Calculated properties

formula  symmetry  case  theory  remark  result
monoclinic Ga₂O₃  -  Co-for-Ga substitution, lowest-energy configuration for each charge state  HSE06  the supercell may bias an open shell's anisotropy; not checked against measurements  formation energy change ΔE_form at the VBM for defect charge +1 and a -1.5% hydrostatic change in cell volume -87 meV; formation energy change ΔE_form at the VBM for defect charge +1 and a +1.5% hydrostatic change in cell volume 83 meV; change in defect formation energy at -2% biaxial strain in the (001) plane for charge state +1, with the Fermi level at the VBM -184 meV; change in defect formation energy at +2% biaxial strain in the (001) plane for charge state +1, with the Fermi level at the VBM 259 meV; formation energy change ΔE_form at the VBM for defect charge +1 (uniaxial stress ∥ [100], -1% strain) -34 meV; formation energy change ΔE_form at the VBM for defect charge +1 (uniaxial stress ∥ [100], +1% strain) 35 meV
θ-TaN  P-6m2  F on N's site  PBEsol  not checked against measurements  change in defect formation energy at -1.5% volumetric strain under hydrostatic deformation 104 meV; change in defect formation energy at +1.5% volumetric strain under hydrostatic deformation -110 meV; change in defect formation energy at -2% biaxial strain in the (001) plane 48 meV; change in defect formation energy at +2% biaxial strain in the (001) plane -138 meV; formation energy change ΔE_form (uniaxial stress ∥ [100], -1% strain) 18 meV; formation energy change ΔE_form (uniaxial stress ∥ [100], +1% strain) -13 meV
beta-Si₃N₄  P6₃/m, hexagonal  Tc-for-Si substitution, lowest-energy configuration for each charge state  HSE06  the supercell may bias an open shell's anisotropy; not checked against measurements  formation energy change ΔE_form at the VBM for defect charge +1 and a -1.5% hydrostatic change in cell volume 158 meV; formation energy change ΔE_form at the VBM for defect charge +1 and a +1.5% hydrostatic change in cell volume -158 meV; change in defect formation energy at -2% biaxial strain in the (001) plane for charge state +1, with the Fermi level at the VBM 217 meV; change in defect formation energy at +2% biaxial strain in the (001) plane for charge state +1, with the Fermi level at the VBM -293 meV; ΔE_form (-1% strain, uniaxial stress ∥ [100], q = +1, EF at VBM, most stable orientation) -12 meV; ΔE_form (+1% strain, uniaxial stress ∥ [100], q = +1, EF at VBM, most stable orientation) -89 meV
rock-salt MgO  -  Cl-for-O substitution, lowest-energy configuration for each charge state  HSE06  not checked against measurements  formation energy change ΔE_form at the VBM for defect charge +1 and a -1.5% hydrostatic change in cell volume 219 meV; formation energy change ΔE_form at the VBM for defect charge +1 and a +1.5% hydrostatic change in cell volume -213 meV; change in defect formation energy at -2% biaxial strain in the (001) plane for charge state +1, with the Fermi level at the VBM 484 meV; change in defect formation energy at +2% biaxial strain in the (001) plane for charge state +1, with the Fermi level at the VBM -324 meV; formation energy change ΔE_form at the VBM for defect charge +1 (uniaxial stress ∥ [110], -1% strain) 128 meV; formation energy change ΔE_form at the VBM for defect charge +1 (uniaxial stress ∥ [110], +1% strain) -46 meV
MnP-type NiSi  -  W-for-Ni substitution  PBEsol  not checked against measurements  change in defect formation energy at -1.5% volumetric strain under hydrostatic deformation 163 meV; change in defect formation energy at +1.5% volumetric strain under hydrostatic deformation -155 meV; change in defect formation energy at -2% biaxial strain in the (001) plane 98 meV; change in defect formation energy at +2% biaxial strain in the (001) plane -157 meV; formation energy change ΔE_form (uniaxial stress ∥ [100], -1% strain) 72 meV; formation energy change ΔE_form (uniaxial stress ∥ [100], +1% strain) -73 meV
HfO₂  Pca2₁, orthorhombic  N-for-O substitution complexed with a Ti-for-Hf substitution, lowest-energy configuration for each charge state  HSE06  not checked against measurements  formation energy change ΔE_form at the VBM for defect charge +1 and a -1.5% hydrostatic change in cell volume -30 meV; formation energy change ΔE_form at the VBM for defect charge +1 and a +1.5% hydrostatic change in cell volume 13 meV; change in defect formation energy at -2% biaxial strain in the (001) plane for charge state +1, with the Fermi level at the VBM -146 meV; change in defect formation energy at +2% biaxial strain in the (001) plane for charge state +1, with the Fermi level at the VBM 56 meV; formation energy change ΔE_form at the VBM for defect charge +1 (uniaxial stress ∥ [100], -1% strain) -49 meV; formation energy change ΔE_form at the VBM for defect charge +1 (uniaxial stress ∥ [100], +1% strain) 38 meV
monoclinic ZrO₂  -  Ti-for-Zr substitution, lowest-energy configuration for each charge state  HSE06  not checked against measurements  change in defect formation energy at -1.5% volumetric strain under hydrostatic deformation, charge state 0 -101 meV; change in defect formation energy at +1.5% volumetric strain under hydrostatic deformation, charge state 0 96 meV; formation enthalpy change of the defect in charge state 0 with -2% equibiaxial strain in the (001) plane -254 meV; formation enthalpy change of the defect in charge state 0 with +2% equibiaxial strain in the (001) plane 184 meV; formation energy relative to the unstrained crystal at -1% strain under [100] uniaxial stress, defect charge 0 -31 meV; formation energy relative to the unstrained crystal at +1% strain under [100] uniaxial stress, defect charge 0 33 meV
4H-SiC  P6₃mc, hexagonal  interstitial Fe, lowest-energy configuration for each charge state  HSE06  not checked against measurements  formation energy change ΔE_form at the VBM for defect charge +1 and a -1.5% hydrostatic change in cell volume 205 meV; formation energy change ΔE_form at the VBM for defect charge +1 and a +1.5% hydrostatic change in cell volume -197 meV; change in defect formation energy at -2% biaxial strain in the (001) plane for charge state +1, with the Fermi level at the VBM 649 meV; change in defect formation energy at +2% biaxial strain in the (001) plane for charge state +1, with the Fermi level at the VBM -425 meV; formation energy change ΔE_form at the VBM for defect charge +1 (uniaxial stress ∥ [100], -1% strain) 175 meV; formation energy change ΔE_form at the VBM for defect charge +1 (uniaxial stress ∥ [100], +1% strain) -71 meV
wurtzite AlN  P63mc  interstitial N next to interstitial N, in its lowest form at each charge  HSE06  not checked against measurements  change in defect formation energy at -1.5% volumetric strain under hydrostatic deformation, charge state 0 360 meV; change in defect formation energy at +1.5% volumetric strain under hydrostatic deformation, charge state 0 -350 meV; formation enthalpy change of the defect in charge state 0 with -2% equibiaxial strain in the (001) plane 675 meV; formation enthalpy change of the defect in charge state 0 with +2% equibiaxial strain in the (001) plane -649 meV; formation energy at -1% strain under [100] uniaxial stress relative to the unstrained crystal, charge state 0, energetically most favourable orientation 16 meV; formation energy at +1% strain under [100] uniaxial stress relative to the unstrained crystal, charge state 0, energetically most favourable orientation -168 meV
cubic BAs  -  Co-for-B substitution, lowest-energy configuration for each charge state  HSE06  not checked against measurements  formation energy change ΔE_form at the VBM for defect charge -1 and a -1.5% hydrostatic change in cell volume 178 meV; formation energy change ΔE_form at the VBM for defect charge -1 and a +1.5% hydrostatic change in cell volume -175 meV; ΔEf at -2% biaxial strain in the (001) plane, lowest-energy defect orientation, q = -1, EF = E_VBM 237 meV; ΔEf at +2% biaxial strain in the (001) plane, lowest-energy defect orientation, q = -1, EF = E_VBM -562 meV; ΔE_form (-1% strain, uniaxial stress ∥ [110], q = -1, EF at VBM, most stable orientation) 16 meV; ΔE_form (+1% strain, uniaxial stress ∥ [110], q = -1, EF at VBM, most stable orientation) -138 meV
wurtzite GaN  P63mc  P on N's site next to interstitial F, in its lowest form at each charge  HSE06  not checked against measurements  formation energy change ΔE_form at the VBM for defect charge +3 and a -1.5% hydrostatic change in cell volume 491 meV; formation energy change ΔE_form at the VBM for defect charge +3 and a +1.5% hydrostatic change in cell volume -484 meV; change in defect formation energy at -2% biaxial strain in the (001) plane for charge state +3, with the Fermi level at the VBM 1357 meV; change in defect formation energy at +2% biaxial strain in the (001) plane for charge state +3, with the Fermi level at the VBM -905 meV; ΔE_form (-1% strain, uniaxial stress ∥ [100], q = +3, EF at VBM, most stable orientation) 299 meV; ΔE_form (+1% strain, uniaxial stress ∥ [100], q = +3, EF at VBM, most stable orientation) -206 meV
Si-I  -  Si vacancy complexed with interstitial F, lowest-energy configuration for each charge state  HSE06  -  formation energy change ΔE_form at the VBM for defect charge +1 and a -1.5% hydrostatic change in cell volume -34 meV; ΔEf at +2% biaxial strain in the (001) plane, lowest-energy defect orientation, q = +1, EF = E_VBM 44 meV
sapphire (Al₂O₃)  -  C-for-O substitution, lowest-energy configuration for each charge state  HSE06  the supercell may bias an open shell's anisotropy; not checked against measurements  change in defect formation energy at -1.5% volumetric strain under hydrostatic deformation, charge state 0 131 meV; change in defect formation energy at +1.5% volumetric strain under hydrostatic deformation, charge state 0 -129 meV; formation enthalpy change of the defect in charge state 0 with -2% equibiaxial strain in the (001) plane 158 meV; formation enthalpy change of the defect in charge state 0 with +2% equibiaxial strain in the (001) plane -186 meV; formation energy at -1% strain under [100] uniaxial stress relative to the unstrained crystal, charge state 0, energetically most favourable orientation 4 meV; formation energy at +1% strain under [100] uniaxial stress relative to the unstrained crystal, charge state 0, energetically most favourable orientation -44 meV
3C-GaP  -  O-for-P substitution complexed with interstitial H, lowest-energy configuration for each charge state  HSE06  not checked against measurements  formation energy change ΔE_form at the VBM for defect charge +2 and a -1.5% hydrostatic change in cell volume 80 meV; formation energy change ΔE_form at the VBM for defect charge +2 and a +1.5% hydrostatic change in cell volume -82 meV; ΔEf at -2% biaxial strain in the (001) plane, lowest-energy defect orientation, q = +2, EF = E_VBM 149 meV; ΔEf at +2% biaxial strain in the (001) plane, lowest-energy defect orientation, q = +2, EF = E_VBM 72 meV; ΔE_form (-1% strain, uniaxial stress ∥ [110], q = +2, EF at VBM, most stable orientation) 90 meV; ΔE_form (+1% strain, uniaxial stress ∥ [110], q = +2, EF at VBM, most stable orientation) 19 meV
HfZrO₄  Pc, monoclinic  F-for-O substitution complexed with a missing O atom, ordered alloy, ground-state structure in each charge state  HSE06  not checked against measurements  formation energy change ΔE_form at the VBM for defect charge -3 and a -1.5% hydrostatic change in cell volume 143 meV; formation energy change ΔE_form at the VBM for defect charge -3 and a +1.5% hydrostatic change in cell volume -129 meV; change in defect formation energy at -2% biaxial strain in the (001) plane for charge state -3, with the Fermi level at the VBM -39 meV; change in defect formation energy at +2% biaxial strain in the (001) plane for charge state -3, with the Fermi level at the VBM -42 meV; formation energy change ΔE_form at the VBM for defect charge -3 (uniaxial stress ∥ [100], -1% strain) -115 meV; formation energy change ΔE_form at the VBM for defect charge -3 (uniaxial stress ∥ [100], +1% strain) 102 meV
rutile SnO₂  -  Zn-for-Sn substitution, lowest-energy configuration for each charge state  HSE06  the supercell may bias an open shell's anisotropy; not checked against measurements  formation energy change ΔE_form at the VBM for defect charge -1 and a -1.5% hydrostatic change in cell volume 56 meV; formation energy change ΔE_form at the VBM for defect charge -1 and a +1.5% hydrostatic change in cell volume -64 meV; change in defect formation energy at -2% biaxial strain in the (001) plane for charge state -1, with the Fermi level at the VBM 123 meV; change in defect formation energy at +2% biaxial strain in the (001) plane for charge state -1, with the Fermi level at the VBM -159 meV; formation energy change ΔE_form at the VBM for defect charge -1 (uniaxial stress ∥ [100], -1% strain) 16 meV; formation energy change ΔE_form at the VBM for defect charge -1 (uniaxial stress ∥ [100], +1% strain) -15 meV